{"formula": "Zr3S2Se4", "sg": "R3", "case": "+1% uniaxial strain along [0001]", "xc": "PET-OMat-S+D3(BJ) (machine-learned potential)", "V/N [Å³ per atom]": 23.8}
{"formula": "Al3BN4", "sg": "P-43m", "case": "under biaxial strain of -0.5% in the (110) plane", "xc": "DFT (LDA)", "V/N [Å³ per atom]": 9.0}
{"formula": "Zn2Ga3ScO8", "sg": "R-3m", "xc": "DFT-PBEsol", "V/N [Å³ per atom]": 10.7}
{"formula": "Ta2GaC MAX phase", "case": "under uniaxial strain of +1.2% in the [1-100] direction", "xc": "DFT-PBEsol", "V/N [Å³ per atom]": 14.0}
{"formula": "K2PdH2", "sg": "I4/mmm", "xc": "DFT-r2SCAN", "V/N [Å³ per atom]": 20.6}
{"formula": "Na2Li4AcScP4", "sg": "C2/m", "xc": "DFT-r2SCAN", "V/N [Å³ per atom]": 18.4}
{"formula": "ordered NbW0.5Mo0.5", "sg": "P4/mmm", "xc": "DFT-PBEsol", "V/N [Å³ per atom]": 16.4}
{"formula": "Sr2Ir3Ge", "sg": "R-3m", "xc": "SevenNet-l3i5 (machine-learned potential)", "V/N [Å³ per atom]": 19.5}
{"formula": "PtMnTe4", "sg": "P2/m", "xc": "r2SCAN+rVV10", "remark": "not the ground state", "V/N [Å³ per atom]": 25.8}
{"formula": "ZrAu2Ga", "sg": "I4/mmm", "xc": "DFT-r2SCAN", "V/N [Å³ per atom]": 18.2}
{"formula": "LuHAt2", "sg": "P63/mmc", "case": "at 2 GPa", "xc": "PET-MAD-S 1.6+D3(BJ) (machine-learned potential)", "V/N [Å³ per atom]": 25.5}
{"formula": "NaRb2TlF6", "sg": "R-3", "xc": "DFT-r2SCAN", "V/N [Å³ per atom]": 17.0}